harmonic transition-state theory on rev-vdW-DF2 predicts that Al(CH3)3* + ScI3* -> Al(CH3)3I* + ScI2* on Al/Sc-terminated Al3Sc (111) (remark: this method missed its lab check on barriers; the saddle is only one stage's, and another may be higher; DFT didn't follow the whole path) has a common logarithm of the rate constant of the forward reaction in s⁻¹ per site, at 200 °C and unit coverages of 2.9, a common logarithm of the rate constant of the forward reaction in s⁻¹ per site, at 300 °C and unit coverages of 4.9 and a common logarithm of the rate constant of the forward reaction in s⁻¹ per site, at 400 °C and unit coverages of 6.3.

harmonic transition-state theory on RPBE//rev-vdW-DF2 predicts that the surface reaction CHCO_ads → CH_ads + CO_ads over Ru(10-11) has a log10 of the forward rate constant in s⁻¹ at 200 °C of 11.7, a log10 of the forward rate constant in s⁻¹ at 300 °C of 12.1, a log10 of the forward rate constant in s⁻¹ at 400 °C of 12.3 and a log10(k_rev/s⁻¹) at 300 °C, per site at unit coverages of -1.1.

harmonic transition-state theory on optB88-vdW//rev-vdW-DF2 predicts that the reaction CH2CHCH2* + O* → CH2CCH2* + OH* on Mo(321) (remark: the same calculation in rev-vdW-DF2 missed its lab check on barriers) has a common logarithm of the rate constant of the forward reaction in s⁻¹ per site, at 200 °C and unit coverages of -4.2, a common logarithm of the rate constant of the forward reaction in s⁻¹ per site, at 300 °C and unit coverages of -1.3, a common logarithm of the rate constant of the forward reaction in s⁻¹ per site, at 400 °C and unit coverages of 0.8 and a log10(k_rev/s⁻¹) at 300 °C, per site at unit coverages of 5.2.

harmonic transition-state theory on RPBE//rev-vdW-DF2 predicts that the reaction AlH(CH3)2Br* + TaBr4* → Ta(CH3)Br4* + AlH(CH3)Br* on Al-terminated Al3Ta(110) (remark: a lower path, on which other bonds change too, may exist; only an estimate, as no saddle converged) has a common logarithm of the rate constant of the forward reaction in s⁻¹ per site, at 200 °C and unit coverages of -16.6, a common logarithm of the rate constant of the forward reaction in s⁻¹ per site, at 300 °C and unit coverages of -11.7, a common logarithm of the rate constant of the forward reaction in s⁻¹ per site, at 400 °C and unit coverages of -8.3 and a log10(k_rev/s⁻¹) at 300 °C, per site at unit coverages of -4.3.

harmonic transition-state theory on RPBE//rev-vdW-DF2 predicts that the surface dissociation step CH3N(CH3)CH2CHN(CH3)CH3* + * → CH3N(CH3)CH2CHN(CH2)CH3* + H* on Al/Co-terminated CoAl(110) has a log10 of the forward rate constant in s⁻¹ at 200 °C of 8.5, a log10 of the forward rate constant in s⁻¹ at 300 °C of 9.3, a log10 of the forward rate constant in s⁻¹ at 400 °C of 9.9 and a log10(k_rev/s⁻¹) at 300 °C, per site at unit coverages of 4.7.

harmonic transition-state theory on optB88-vdW//rev-vdW-DF2 predicts that RhH(PF3)3(a) → RhH(PF3)2(a) + PF3(a), RhAl(110), Al/Rh termination (remark: the same calculation in rev-vdW-DF2 missed its lab check on barriers) has a log10 of the forward rate constant in s⁻¹ at 200 °C of 5.7, a log10 of the forward rate constant in s⁻¹ at 300 °C of 7.0, a log10 of the forward rate constant in s⁻¹ at 400 °C of 7.9 and a log10(k_rev/s⁻¹) at 300 °C, per site at unit coverages of 1.1.

harmonic transition-state theory on optB88-vdW//rev-vdW-DF2 predicts that the reaction Al(CH3)2* + CuI* → Al(CH3)2I* + Cu* on the Al-terminated θ-CuAl2(001) surface (remark: the same calculation in rev-vdW-DF2 missed its lab check on barriers) has a common logarithm of the rate constant of the forward reaction in s⁻¹ per site, at 200 °C and unit coverages of 5.6, a common logarithm of the rate constant of the forward reaction in s⁻¹ per site, at 300 °C and unit coverages of 6.8 and a common logarithm of the rate constant of the forward reaction in s⁻¹ per site, at 400 °C and unit coverages of 7.6.

harmonic transition-state theory on r2SCAN+rVV10//rev-vdW-DF2 predicts that the elementary step SiClF3* + * → SiClF2* + F* on tetragonal MoSi2(112) with Si termination (remark: the same calculation in rev-vdW-DF2 missed its lab check on barriers; only an estimate, as no saddle converged) has a log10 of the forward rate constant in s⁻¹ at 200 °C of 2.7, a log10 of the forward rate constant in s⁻¹ at 300 °C of 4.2, a log10 of the forward rate constant in s⁻¹ at 400 °C of 5.3, a log10(k_rev/s⁻¹) at 300 °C, per site at unit coverages of -4.9 and a log10 of the probability of reaction per surface impingement from the gas at 300 °C of -9.0.

harmonic transition-state theory on rev-vdW-DF2 gives Mo(PF3)4(a) → Mo(PF3)3(a) + PF3(a) at the Si-terminated Mo3Si(110) surface (remark: this method missed its lab check on barriers) a log10 of the forward rate constant in s⁻¹ at 200 °C of 5.1, a log10 of the forward rate constant in s⁻¹ at 300 °C of 6.8, a log10 of the forward rate constant in s⁻¹ at 400 °C of 8.0 and a log10(k_rev/s⁻¹) at 300 °C, per site at unit coverages of -5.1.

harmonic transition-state theory on RPBE//rev-vdW-DF2 predicts that the reaction Ta(HF)N* → TaN* + HF* on N-terminated ε-TaN(10-11) (remark: a reactant or product has no intact minimum) has a log10 of the forward rate constant in s⁻¹ at 200 °C of 10.1, a log10 of the forward rate constant in s⁻¹ at 300 °C of 10.6 and a log10 of the forward rate constant in s⁻¹ at 400 °C of 11.0.

harmonic transition-state theory on r2SCAN+rVV10//rev-vdW-DF2 gives TiCl2(a) + H(a) → TiCl(a) + HCl(a) on C54 TiSi2(111) (Si-terminated) (remark: the same calculation in rev-vdW-DF2 missed its lab check on barriers) a common logarithm of the rate constant of the forward reaction in s⁻¹ per site, at 200 °C and unit coverages of -2.5, a common logarithm of the rate constant of the forward reaction in s⁻¹ per site, at 300 °C and unit coverages of 0.3, a common logarithm of the rate constant of the forward reaction in s⁻¹ per site, at 400 °C and unit coverages of 2.3 and a log10(k_rev/s⁻¹) at 300 °C, per site at unit coverages of 10.4.

harmonic transition-state theory on optB88-vdW//rev-vdW-DF2 gives the reaction CH2CH* → C2H2* + H* on Ru/Si-terminated CsCl-type RuSi(110) (remark: the same calculation in rev-vdW-DF2 missed its lab check on barriers) a log10 of the forward rate constant in s⁻¹ at 200 °C of 4.7, a log10 of the forward rate constant in s⁻¹ at 300 °C of 6.2, a log10 of the forward rate constant in s⁻¹ at 400 °C of 7.2 and a log10(k_rev/s⁻¹) at 300 °C, per site at unit coverages of 9.5.

harmonic transition-state theory on r2SCAN+rVV10//rev-vdW-DF2 predicts that the reaction BOCH(CH2N(CH3)2)(CH3)* → dmap* + B* on Cu(111) (dmap: 1-dimethylamino-2-propoxide) (remark: the same calculation in rev-vdW-DF2 missed its lab check on barriers) has a log10 of the forward rate constant in s⁻¹ at 200 °C of -14.6, a log10 of the forward rate constant in s⁻¹ at 300 °C of -9.8, a log10 of the forward rate constant in s⁻¹ at 400 °C of -6.5 and a log10(k_rev/s⁻¹) at 300 °C, per site at unit coverages of 5.6.

harmonic transition-state theory on optB88-vdW//rev-vdW-DF2 predicts that the reaction hfac* + CH3OH* → Hhfac* + CH3O* on Ir(111) (Hhfac: hexafluoroacetylacetone (enol), hfac: hexafluoroacetylacetonate) (remark: the same calculation in rev-vdW-DF2 missed its lab check on barriers; a lower minimum lies just before the saddle) has a common logarithm of the rate constant of the forward reaction in s⁻¹ per site, at 200 °C and unit coverages of 10.7, a common logarithm of the rate constant of the forward reaction in s⁻¹ per site, at 300 °C and unit coverages of 11.1 and a common logarithm of the rate constant of the forward reaction in s⁻¹ per site, at 400 °C and unit coverages of 11.3.

harmonic transition-state theory on r2SCAN+rVV10//rev-vdW-DF2 predicts that the reaction SiH3N(CH3)2* → SiH2N(CH3)2* + H* on Ni-terminated δ-Ni2Si(100) (axes b < a < c) (remark: the same calculation in rev-vdW-DF2 missed its lab check on barriers; it probably has a faster way to split) has a log10 of the forward rate constant in s⁻¹ at 200 °C of 13.0, a log10 of the forward rate constant in s⁻¹ at 300 °C of 13.1, a log10 of the forward rate constant in s⁻¹ at 400 °C of 13.1, a log10(k_rev/s⁻¹) at 300 °C, per site at unit coverages of 6.6 and a log10 of the probability of reaction per surface impingement from the gas at 300 °C of 0.0.

harmonic transition-state theory on r2SCAN+rVV10//rev-vdW-DF2 predicts that the reaction chain-C6* → CCCC* + C2* on Al/Ni-terminated NiAl(110) (chain-C6: a chain of bare carbon atoms) (remark: the same calculation in rev-vdW-DF2 missed its lab check on barriers) has a log10 of the forward rate constant in s⁻¹ at 200 °C of 0.8, a log10 of the forward rate constant in s⁻¹ at 300 °C of 2.6, a log10 of the forward rate constant in s⁻¹ at 400 °C of 3.9 and a log10(k_rev/s⁻¹) at 300 °C, per site at unit coverages of 3.2.

harmonic transition-state theory on r2SCAN+rVV10//rev-vdW-DF2 gives the reaction CH2N* → CH2* + N* on Co/Si-terminated CoSi(100) (remark: the same calculation in rev-vdW-DF2 missed its lab check on barriers; the slab's lower magnetic state isn't used) a log10 of the forward rate constant in s⁻¹ at 200 °C of -0.7, a log10 of the forward rate constant in s⁻¹ at 300 °C of 1.8 and a log10 of the forward rate constant in s⁻¹ at 400 °C of 3.5.

harmonic transition-state theory on optB88-vdW//rev-vdW-DF2 gives dissociation of adsorbed SiFCH3 into SiCH3* and F* on Si-terminated NbSi2(10-12) (remark: the same calculation in rev-vdW-DF2 missed its lab check on barriers; the surface itself rearranges) a log10 of the forward rate constant in s⁻¹ at 200 °C of 9.2, a log10 of the forward rate constant in s⁻¹ at 300 °C of 9.8, a log10 of the forward rate constant in s⁻¹ at 400 °C of 10.2 and a log10(k_rev/s⁻¹) at 300 °C, per site at unit coverages of 7.1.

harmonic transition-state theory on optB88-vdW//rev-vdW-DF2 gives dissociation of adsorbed CH3CHCHC into CH2CHCHC* and H* on Si-terminated CoSi2(111) (remark: the same calculation in rev-vdW-DF2 missed its lab check on barriers) a log10 of the forward rate constant in s⁻¹ at 200 °C of 1.7, a log10 of the forward rate constant in s⁻¹ at 300 °C of 3.7, a log10 of the forward rate constant in s⁻¹ at 400 °C of 5.2 and a log10(k_rev/s⁻¹) at 300 °C, per site at unit coverages of 6.1.

harmonic transition-state theory on RPBE//rev-vdW-DF2 predicts that the elementary step SiBrCl3* + * → SiBrCl2* + Cl* on tetragonal WSi2(112) with Si termination (remark: a lower path, on which other bonds change too, may exist; the reactant is unbound in this method, so this means little) has a log10 of the forward rate constant in s⁻¹ at 200 °C of 4.6, a log10 of the forward rate constant in s⁻¹ at 300 °C of 6.2 and a log10 of the forward rate constant in s⁻¹ at 400 °C of 7.3.

harmonic transition-state theory on r2SCAN+rVV10//rev-vdW-DF2 gives the reaction Ni(CH2CHCH2)(Cp)* + H* → Ni(Cp)* + CH3CHCH2* on Ni/Si-terminated NiSi(111) (remark: the same calculation in rev-vdW-DF2 missed its lab check on barriers; the barrier may be far too high, as the path may not begin at the reactant's lowest pose; only an estimate, as no saddle converged) a common logarithm of the rate constant of the forward reaction in s⁻¹ per site, at 200 °C and unit coverages of -1.7, a common logarithm of the rate constant of the forward reaction in s⁻¹ per site, at 300 °C and unit coverages of 0.9, a common logarithm of the rate constant of the forward reaction in s⁻¹ per site, at 400 °C and unit coverages of 2.8 and a log10(k_rev/s⁻¹) at 300 °C, per site at unit coverages of -17.4.

harmonic transition-state theory on RPBE//rev-vdW-DF2 predicts that Pt(CH2CHCH2)* ⟶ Pt(CH2CHCH)* + H* at the Si-terminated (011) facet of PtSi (lattice constants b < a < c) (remark: the barrier may be too low, as DFT didn't follow the whole path) has a log10 of the forward rate constant in s⁻¹ at 200 °C of 2.7, a log10 of the forward rate constant in s⁻¹ at 300 °C of 4.5, a log10 of the forward rate constant in s⁻¹ at 400 °C of 5.8 and a log10(k_rev/s⁻¹) at 300 °C, per site at unit coverages of 3.9.

harmonic transition-state theory on RPBE//rev-vdW-DF2 gives CH2CHCHN(CH2)CH2(a) → CH2NCH2(a) + CH2CHCH(a) at the Si-terminated NiSi2(111) surface a log10 of the forward rate constant in s⁻¹ at 200 °C of 0.6, a log10 of the forward rate constant in s⁻¹ at 300 °C of 2.9, a log10 of the forward rate constant in s⁻¹ at 400 °C of 4.5 and a log10(k_rev/s⁻¹) at 300 °C, per site at unit coverages of 1.0.

harmonic transition-state theory on RPBE//rev-vdW-DF2 gives the reaction of adsorbed RhCl3 with adsorbed AlH2 to form adsorbed AlH2Cl and RhCl2 on Rh(111) (remark: a bond is so stretched that an adsorbate may be little more than its pieces; only an estimate, as no saddle converged) a common logarithm of the rate constant of the forward reaction in s⁻¹ per site, at 200 °C and unit coverages of 10.4, a common logarithm of the rate constant of the forward reaction in s⁻¹ per site, at 300 °C and unit coverages of 10.7, a common logarithm of the rate constant of the forward reaction in s⁻¹ per site, at 400 °C and unit coverages of 10.9 and a log10(k_rev/s⁻¹) at 300 °C, per site at unit coverages of 0.2.